Simulation summary

| crystal | space group | system | functional | remark | result |
|---|---|---|---|---|---|
| tetragonal ditantalum silicide | I4/mcm | disorder due to antisite defects, long-range order parameter 0.74, where 1 is ordered and 0 random, atoms at rest, averaged over directions | PBEsol + Kubo-Greenwood | not checked against measurements; spin-orbit coupling, which is left out, would probably raise it | ρ$_{0}$ 151 μΩ cm |
| divacancy formed by removing one Mo atom and an adjacent Te atom from a freestanding 2H-MoTe$_{2}$ monolayer | - | - | dielectric-dependent range-separated hybrid r2SCAN | such values missed their lab check | donor level (+1/0) above E$_{v}$ 0.30 eV; donor level (+1/0) below E$_{c}$ 1.61 eV; absolute (+1/0) transition level (vacuum level = 0) -5.10 eV; acceptor level (0/-1) above E$_{v}$ 1.00 eV; acceptor level (0/-1) below E$_{c}$ 0.91 eV; absolute (0/-1) transition level (vacuum level = 0) -4.40 eV |
| uncovered (111) face of iridium | - | B atom (in C2H6B; bonded to 2 C, and to 3 Ir of the surface) of reacted BMe3 (split into C2H6B (on Ir) and CH3 (on Ir)), coverage 0.98 per nm² | r2SCAN on r2SCAN+rVV10 geometries | other products may be lower | Bader charge on B in the ground state 1.36 e; Bader atomic charge q(B) in the core-hole final state, hole charge counted -0.13 e; extra electrons in the adsorbate's Bader volumes with the core hole relative to the ground state (overestimate of charge transfer) 1.30 |
| amorphous Al$_{2}$O$_{3}$ with 7.2 OH/nm² | - | reaction Mo(CO)6 → Mo(CO)5* + CO at a full inhibitor layer of (dimethylamino)trimethylsilane (bound by SiMe3(NMe2) + H* → SiC3H9* + C2H7N; 2.7 per nm²), 1.11 nm² cell, gas at 10 Pa | transition-state theory on HSE06-D3(BJ)//r2SCAN+rVV10 | not checked against measurements; from a constrained structure, not a true saddle; one patch of a glass that a learned potential made; the slab has a lower form; with estimated vibrations | Arrhenius activation energy of the reaction from the adsorbed state at 250 °C 2.29 eV; log10 k$_{fwd}$ (k$_{fwd}$ in s⁻¹, adsorbed reactant) at 250 °C -9.8; decadic logarithm of the reverse reaction rate constant, k in s⁻¹, at 250 °C 12.4; log10 of the reactive sticking probability at 250 °C -20.5 |
| BH$_{2}$N(C(CH$_{3}$)(NCH$_{3}$))(CH$_{3}$) adsorbed on the Ru(10$\bar{1}$5) surface | - | - | detailed balance with unit sticking on optB88-vdW//rev-vdW-DF2 | the same calculation in rev-vdW-DF2 missed its lab check on binding energies | log10 of the thermal desorption rate constant k$_{des}$ in s⁻¹ at 200 °C -16.6; log10 of the thermal desorption rate constant k$_{des}$ in s⁻¹ at 300 °C -10.1; log10 of the thermal desorption rate constant k$_{des}$ in s⁻¹ at 400 °C -5.7 |
| Al substituting for Sc at the coincidence interface of Al3Sc(111) with Si-terminated 3C-SiC(111) | - | one antisite atom per 1.16 nm², matched at 4:13 surface cells, rotated by 13.9°, SiC strained by 4.1% and 4.1% | r2SCAN meta-GGA | not checked against measurements; an idealized interface, with no sites tried inside the SiC; the conductor would break within itself first | antisite segregation energy to the free Al$_{3}$Sc fracture surface relative to a substitutional site in bulk Al$_{3}$Sc (negative if bound) -0.96 eV |
| orthorhombic Hg$_{2}$Rb | Imma | r2SCAN structure, axes a < b < c | r2SCAN + Boltzmann transport with a constant mean free path | not checked against measurements | Δρ$_{⊥}$/ρ$_{0}$ (orbital, averaged over three axes, Bλ = 100 T·nm) 2.1 %; Δρ$_{⊥}$/ρ$_{0}$ (orbital, averaged over three axes, Bλ = 1000 T·nm) 47 %; longitudinal orbital MR (three-axis average, field × mean free path = 100 T nm) 1.9 %; longitudinal orbital MR (three-axis average, field × mean free path = 1000 T nm) 30 % |
| CuAu-ordered AlGaAs$_{2}$ | - | Ru$_{\mathrm{Ga}}$ defect, an ordered alloy | r2SCAN with HSE06 band edges | - | ZPL energy for electron capture by the +1 charge state 0.97 eV; lattice reorganization energy λ (e⁻ capture, initial q = +1) 0.16 eV; mean phonon energy ħω for electron capture at q = +1 28 meV; lower limit of the Huang-Rhys parameter for electron capture at q = +1 5.7; classical barrier for nonradiative electron capture in the +1 charge state 1.01 eV; luminescence band width at 300 K for capture of an electron by the defect with charge +1 0.23 eV |